Calculated properties

Compound, Space group, System, Theory, Remark, Result
fcc Ir, "Fm-3m, no. 225", Y_Ir defect, PBEsol, this method missed its lab check, change in formation energy at a hydrostatic volume change of -1.5% 271 meV; change in formation energy at a hydrostatic volume change of +1.5% -271 meV; change in formation energy at -2% biaxial strain in the (111) plane 534 meV; change in formation energy at +2% biaxial strain in the (111) plane -547 meV; change in formation energy at -1% strain under uniaxial stress along [100] 75 meV; change in formation energy at +1% strain under uniaxial stress along [100] -81 meV
A-La2O3, -, "Bi_La defect, most stable geometry for each charge state", HSE06, not checked against measurements, "change in formation energy at a hydrostatic volume change of -1.5% (charge +2, Fermi level at the valence band top) 52 meV; change in formation energy at a hydrostatic volume change of +1.5% (charge +2, Fermi level at the valence band top) -61 meV; change in formation energy at -2% biaxial strain in the (001) plane (charge +2, Fermi level at the valence band top) -136 meV; change in formation energy at +2% biaxial strain in the (001) plane (charge +2, Fermi level at the valence band top) 262 meV; change in formation energy at -1% strain under uniaxial stress along [100] in the most favourable orientation (charge +2, Fermi level at the valence band top) 45 meV; change in formation energy at +1% strain under uniaxial stress along [100] in the most favourable orientation (charge +2, Fermi level at the valence band top) 37 meV"
alpha-Al2O3, R-3c, "F on O's site next to a vacancy of Al, in its lowest form at each charge", HSE06, the supercell may bias an open shell's anisotropy; not checked against measurements, change in formation energy at a hydrostatic volume change of -1.5% (charge 0) 89 meV; change in formation energy at a hydrostatic volume change of +1.5% (charge 0) -102 meV; change in formation energy at -2% biaxial strain in the (001) plane (charge 0) 59 meV; change in formation energy at +2% biaxial strain in the (001) plane (charge 0) -201 meV; change in formation energy at -1% strain under uniaxial stress along [100] in the most favourable orientation (charge 0) -1 meV; change in formation energy at +1% strain under uniaxial stress along [100] in the most favourable orientation (charge 0) -46 meV
θ-CuAl2, "I4/mcm, no. 140", Ga_Cu defect, PBEsol, not checked against measurements, change in formation energy at a hydrostatic volume change of -1.5% 71 meV; change in formation energy at a hydrostatic volume change of +1.5% -69 meV; change in formation energy at -2% biaxial strain in the (001) plane 131 meV; change in formation energy at +2% biaxial strain in the (001) plane -80 meV; change in formation energy at -1% strain under uniaxial stress along [100] 18 meV; change in formation energy at +1% strain under uniaxial stress along [100] -10 meV
HfSiO4, "I4_1/amd, no. 141", "Al_Si defect, most stable geometry for each charge state", HSE06, not checked against measurements, "change in formation energy at a hydrostatic volume change of -1.5% (charge -1, Fermi level at the valence band top) 112 meV; change in formation energy at a hydrostatic volume change of +1.5% (charge -1, Fermi level at the valence band top) -113 meV; change in formation energy at -2% biaxial strain in the (001) plane (charge -1, Fermi level at the valence band top) 86 meV; change in formation energy at +2% biaxial strain in the (001) plane (charge -1, Fermi level at the valence band top) -78 meV; change in formation energy at -1% strain under uniaxial stress along [100] (charge -1, Fermi level at the valence band top) 18 meV; change in formation energy at +1% strain under uniaxial stress along [100] (charge -1, Fermi level at the valence band top) -19 meV"
InGaZnO4, P2/m, "Si on Ga's site next to interstitial O, with its cations ordered, in its lowest form at each charge", HSE06, the pair may not be bound; the supercell may bias an open shell's anisotropy; not checked against measurements, "change in formation energy at a hydrostatic volume change of -1.5% (charge +2, Fermi level at the valence band top) 179 meV; change in formation energy at a hydrostatic volume change of +1.5% (charge +2, Fermi level at the valence band top) -175 meV; change in formation energy at -2% biaxial strain in the (001) plane (charge +2, Fermi level at the valence band top) -398 meV; change in formation energy at +2% biaxial strain in the (001) plane (charge +2, Fermi level at the valence band top) 305 meV; change in formation energy at -1% strain under uniaxial stress along [100] (charge +2, Fermi level at the valence band top) -18 meV; change in formation energy at +1% strain under uniaxial stress along [100] (charge +2, Fermi level at the valence band top) 14 meV"
wurtzite GaN, -, "N_i–H_i pair, most stable geometry for each charge state", HSE06, not checked against measurements, change in formation energy at a hydrostatic volume change of -1.5% (charge 0) 257 meV; change in formation energy at a hydrostatic volume change of +1.5% (charge 0) -248 meV; change in formation energy at -2% biaxial strain in the (001) plane (charge 0) 500 meV; change in formation energy at +2% biaxial strain in the (001) plane (charge 0) -595 meV; change in formation energy at -1% strain under uniaxial stress along [100] in the most favourable orientation (charge 0) 28 meV; change in formation energy at +1% strain under uniaxial stress along [100] in the most favourable orientation (charge 0) -142 meV
C, Fd-3m, "As on C's site next to N on C's site, in its lowest form at each charge", HSE06, -, change in formation energy at a hydrostatic volume change of -1.5% (charge 0) 543 meV; change in formation energy at a hydrostatic volume change of +1.5% (charge 0) -531 meV; change in formation energy at -2% biaxial strain in the (001) plane in the most favourable orientation (charge 0) 666 meV; change in formation energy at +2% biaxial strain in the (001) plane in the most favourable orientation (charge 0) -1525 meV; change in formation energy at -1% strain under uniaxial stress along [110] in the most favourable orientation (charge 0) 78 meV; change in formation energy at +1% strain under uniaxial stress along [110] in the most favourable orientation (charge 0) -508 meV
o-HfO2, "Pca2_1, no. 29", "v_O–Mg_Hf pair, most stable geometry for each charge state", HSE06, not checked against measurements, "change in formation energy at a hydrostatic volume change of -1.5% (charge -2, Fermi level at the valence band top) -18 meV; change in formation energy at a hydrostatic volume change of +1.5% (charge -2, Fermi level at the valence band top) 15 meV; change in formation energy at -2% biaxial strain in the (001) plane (charge -2, Fermi level at the valence band top) -126 meV; change in formation energy at +2% biaxial strain in the (001) plane (charge -2, Fermi level at the valence band top) 1 meV; change in formation energy at -1% strain under uniaxial stress along [100] (charge -2, Fermi level at the valence band top) -46 meV; change in formation energy at +1% strain under uniaxial stress along [100] (charge -2, Fermi level at the valence band top) 38 meV"
β-SiC, -, "B_C–B_C pair, most stable geometry for each charge state", HSE06, not checked against measurements, change in formation energy at a hydrostatic volume change of -1.5% (charge 0) 181 meV; change in formation energy at a hydrostatic volume change of +1.5% (charge 0) -182 meV; change in formation energy at -2% biaxial strain in the (001) plane in the most favourable orientation (charge 0) -51 meV; change in formation energy at +2% biaxial strain in the (001) plane in the most favourable orientation (charge 0) -490 meV; change in formation energy at -1% strain under uniaxial stress along [110] in the most favourable orientation (charge 0) -147 meV; change in formation energy at +1% strain under uniaxial stress along [110] in the most favourable orientation (charge 0) -132 meV
osbornite (TiN), -, Re_Ti defect, PBEsol, not checked against measurements, change in formation energy at a hydrostatic volume change of -1.5% 20 meV; change in formation energy at a hydrostatic volume change of +1.5% -17 meV; change in formation energy at -2% biaxial strain in the (001) plane 48 meV; change in formation energy at +2% biaxial strain in the (001) plane -37 meV; change in formation energy at -1% strain under uniaxial stress along [100] 9 meV; change in formation energy at +1% strain under uniaxial stress along [100] -10 meV
zinc-blende Si0.5Ge0.5, -, "Y_Si defect, ordered alloy, lowest-energy configuration for each charge state", HSE06, not checked against measurements, change in formation energy at a hydrostatic volume change of -1.5% (charge 0) 129 meV; change in formation energy at a hydrostatic volume change of +1.5% (charge 0) -135 meV; change in formation energy at +1% strain under uniaxial stress along [110] in the most favourable orientation (charge 0) -70 meV